Simulation summary

Formula; Symmetry; System; Theory; Result; experimental value
WGeSi; P-62m, #189; -; PBEsol; "mass density 10.45 g/cc; average distance from each atom to its closest neighbor 2.545 Å; unit-cell parameter a 6.868 Å; length of lattice vector c 3.321 Å; average nearest-neighbor distance at the 12-coordinate W site 2.814 Å"; -
TaRhPt; P63/mmc, #194; -; r2SCAN; "mass density 17.07 g/cc; average distance from each atom to its closest neighbor 2.618 Å; unit-cell parameter a 4.452 Å; length of lattice vector c 5.429 Å; average nearest-neighbor distance at the 11-coordinate Ta site 2.780 Å"; -
Na2HfTeO6; R-3, #148; -; HSE06; "mass density 6.269 g/cc; average distance from each atom to its closest neighbor 2.017 Å; unit-cell parameter a 5.502 Å; length of lattice vector c 13.58 Å; average nearest-neighbor distance at the 6-coordinate Hf site 2.066 Å"; -
NbTaW2Mo4; P4/mmm, #123; -; r2SCAN; "mass density 13.16 g/cc; average distance from each atom to its closest neighbor 2.759 Å; unit-cell parameter a 4.505 Å; length of lattice vector c 6.375 Å; average nearest-neighbor distance at the 8-coordinate Nb site 2.758 Å"; -
CaAg; Cmcm, #63; -; r2SCAN; "mass density 4.586 g/cc; average distance from each atom to its closest neighbor 3.014 Å; average nearest-neighbor distance at the 2-coordinate Ag site 2.844 Å"; -
CsO3Cl; P21/m, #11; -; HSE06; "mass density 3.071 g/cc; average distance from each atom to its closest neighbor 1.814 Å; unit-cell parameter a 5.227 Å; lattice parameter b 6.075 Å; length of lattice vector c 7.814 Å; β angle of the conventional unit cell 109.4 degrees"; CsO3Cl (hexagonal, R3m): density 3.57 g/cm³ (298 K)
CsK3Cu3Ag; Pmm2; -; r2SCAN; "mass density 3.257 g/cc; average distance from each atom to its closest neighbor 2.892 Å; unit-cell parameter a 4.586 Å; lattice parameter b 5.023 Å; mean nearest-neighbour (NN) distance of cesium for a coordination number of 2 3.423 Å; mean nearest-neighbour (NN) distance of potassium for a coordination number of 2 3.297 Å"; -
Sn2PbSi; I-42d, #122; -; r2SCAN; "mass density 6.083 g/cc; average distance from each atom to its closest neighbor 2.694 Å; unit-cell parameter a 6.393 Å; length of lattice vector c 12.63 Å; mean nearest-neighbour (NN) distance of lead for a coordination number of 4 2.904 Å"; -
In3As2Sb; P63mc, #186; -; r2SCAN; "mass density 5.552 g/cc; average distance from each atom to its closest neighbor 2.679 Å; unit-cell parameter a 4.414 Å; length of lattice vector c 21.84 Å; average nearest-neighbor distance at the 4-coordinate In site 2.714 Å"; -
AlGaSeS; Pm, #6; -; HSE06+D3; "mass density 3.625 g/cc; average distance from each atom to its closest neighbor 2.340 Å; unit-cell parameter a 6.355 Å; lattice parameter b 3.673 Å; length of lattice vector c 8.399 Å; β angle of the conventional unit cell 103.9 degrees"; -
Zn2Si2P3Sb; C2, #5; -; r2SCAN; "mass density 4.010 g/cc; average distance from each atom to its closest neighbor 2.324 Å; unit-cell parameter a 12.07 Å; lattice parameter b 5.527 Å; length of lattice vector c 5.573 Å; β angle of the conventional unit cell 116.5 degrees"; -
CaH4O2Br2; C2/m, #12; -; PBEsol; "mass density 2.344 g/cc; average distance from each atom to its closest neighbor 1.422 Å; unit-cell parameter a 9.701 Å; lattice parameter b 9.049 Å; length of lattice vector c 4.223 Å; β angle of the conventional unit cell 115.6 degrees"; -
Fr4Ag3AuS4; C2/m, #12; -; r2SCAN; "mass density 5.969 g/cc; average distance from each atom to its closest neighbor 2.784 Å; unit-cell parameter a 15.86 Å; lattice parameter b 7.243 Å; length of lattice vector c 9.033 Å; β angle of the conventional unit cell 124.3 degrees"; -
Ag2CuAuSb2; P-4m2, #115; -; r2SCAN; "mass density 9.895 g/cc; average distance from each atom to its closest neighbor 2.833 Å; mean nearest-neighbour (NN) distance of copper for a coordination number of 12 2.907 Å; mean nearest-neighbour (NN) distance of gold for a coordination number of 12 2.907 Å"; -
La2Au2Zn4InGa; C222, #21; -; PBEsol; "mass density 9.208 g/cc; average distance from each atom to its closest neighbor 2.664 Å; lattice parameter b 10.71 Å; mean nearest-neighbour (NN) distance of indium for a coordination number of 4 2.693 Å; mean nearest-neighbour (NN) distance of gallium for a coordination number of 4 2.546 Å"; -
LaPt2Cu; Cmmm, #65; -; PBEsol; "mass density 13.84 g/cc; average distance from each atom to its closest neighbor 2.918 Å; mean nearest-neighbour (NN) distance of copper for a coordination number of 12 2.930 Å"; -
TiNbRh4Al2; Pmm2, #25; -; r2SCAN; "mass density 8.573 g/cc; average distance from each atom to its closest neighbor 2.578 Å; unit-cell parameter a 3.868 Å; lattice parameter b 4.025 Å; length of lattice vector c 7.545 Å; average nearest-neighbor distance at the 12-coordinate Rh site 2.750 Å"; -
Rb2AgAuS2; P-6m2; -; r2SCAN; "mass density 5.551 g/cc; average distance from each atom to its closest neighbor 2.843 Å; unit-cell parameter a 4.347 Å; length of lattice vector c 9.869 Å; average nearest-neighbor distance at the 3-coordinate S site 2.510 Å"; -
AuCu5; P-62m; -; r2SCAN; "mass density 11.34 g/cc; average distance from each atom to its closest neighbor 2.576 Å; unit-cell parameter a 4.528 Å; length of lattice vector c 4.245 Å; average nearest-neighbor distance at the 12-coordinate Cu site 2.606 Å"; -
SiSbTe3; P21/m; -; r2SCAN+rVV10; "mass density 5.989 g/cc; average distance from each atom to its closest neighbor 2.797 Å; unit-cell parameter a 7.115 Å; lattice parameter b 4.023 Å; length of lattice vector c 10.32 Å; β angle of the conventional unit cell 90.17 degrees"; -
WSn3S5Se3; Pm, #6; -; rVV10; "mass density 5.307 g/cc; average distance from each atom to its closest neighbor 2.560 Å; unit-cell parameter a 5.874 Å; lattice parameter b 3.702 Å; length of lattice vector c 13.49 Å; β angle of the conventional unit cell 91.66 degrees"; -
CoCu8; I4/mmm, #139; -; r2SCAN; "mass density 9.118 g/cc; average distance from each atom to its closest neighbor 2.529 Å; unit-cell parameter a 7.590 Å; length of lattice vector c 3.587 Å; average nearest-neighbor distance at the 12-coordinate Co site 2.532 Å"; -
Rh3Ir; Pm-3m, #221; ε_[001] = +3%, uniaxial; r2SCAN; "mass density 14.85 g/cc; average distance from each atom to its closest neighbor 2.672 Å; shortest center-to-vertex distance in the Ir coordination polyhedron 2.672 Å; longest Ir bond length in the first coordination shell 2.724 Å; mean transverse normal strain -0.839 %"; -
PbSi3Ge4; P3m1, #156; -; r2SCAN; "mass density 5.121 g/cc; average distance from each atom to its closest neighbor 2.451 Å; unit-cell parameter a 4.028 Å; length of lattice vector c 13.43 Å; average nearest-neighbor distance at the 4-coordinate Pb site 2.631 Å"; -
TiNb2V2N5; P3m1, #156; -; r2SCAN; "mass density 6.931 g/cc; average distance from each atom to its closest neighbor 2.123 Å; unit-cell parameter a 2.861 Å; length of lattice vector c 13.71 Å; average nearest-neighbor distance at the 6-coordinate V site 2.094 Å"; -
Zn2ScSn; P4/mmm; -; r2SCAN; "mass density 6.694 g/cc; average distance from each atom to its closest neighbor 2.936 Å; unit-cell parameter a 4.152 Å; length of lattice vector c 4.236 Å; average nearest-neighbor distance at the 12-coordinate Zn site 2.956 Å"; -
Mg3ZnTe4; I-42m, #121; -; r2SCAN; "mass density 4.149 g/cc; average distance from each atom to its closest neighbor 2.715 Å; unit-cell parameter a 6.383 Å; length of lattice vector c 12.74 Å; average nearest-neighbor distance at the 4-coordinate Te site 2.763 Å"; -
LiGaS2; I-42d, #122; -; r2SCAN; mass density 2.926 g/cc; LiGaS2 (Pna21): density 2.94 g/cm³ (calculated X-ray density)
InAl2S3; C2/m, #12; -; r2SCAN+D3(BJ); "mass density 3.105 g/cc; average distance from each atom to its closest neighbor 2.329 Å; unit-cell parameter a 16.90 Å; lattice parameter b 3.624 Å; length of lattice vector c 9.493 Å; β angle of the conventional unit cell 102.9 degrees"; -
SbP5; Cm, #8; -; r2SCAN+D3(BJ); "mass density 3.567 g/cc; average distance from each atom to its closest neighbor 2.277 Å; unit-cell parameter a 10.84 Å; lattice parameter b 3.440 Å; length of lattice vector c 8.152 Å; β angle of the conventional unit cell 122.0 degrees"; -
CsRbSbF5; Amm2, #38; -; r2SCAN; "mass density 4.469 g/cc; average distance from each atom to its closest neighbor 2.273 Å; unit-cell parameter a 6.967 Å; lattice parameter b 6.557 Å; length of lattice vector c 14.16 Å; mean nearest-neighbour (NN) distance of rubidium for a coordination number of 5 2.916 Å"; -
ZnHg3S4; P-43m, #215; -; r2SCAN; "mass density 6.790 g/cc; average distance from each atom to its closest neighbor 2.431 Å; unit-cell parameter a 5.794 Å; mean nearest-neighbour (NN) distance of zinc for a coordination number of 4 2.350 Å; mean nearest-neighbour (NN) distance of mercury for a coordination number of 4 2.566 Å"; -